{"compound": "amorphous-phase InGaZnO4", "system": "O atom (bonded to 2 In and 1 Zn; to 3 In and 1 Zn without the defect; 2.26 Å from the defect) at interstitial H (charge -1; as a hydroxyl; nearest metals Ga at 2.7 Å, In at 2.8 Å, In at 2.8 Å, Zn at 2.9 Å and In at 2.9 Å)", "method": "DFT-r2SCAN", "remark": "such values missed their lab check; a learned potential made the glass; it may ionize in a larger cell; metals trap two of the electrons, and in HSE06 such forms are almost never as stable as charge +1", "¹⁷O quadrupole coupling constant (C_Q) [MHz]": 4.47, "EFG tensor asymmetry": 0.27}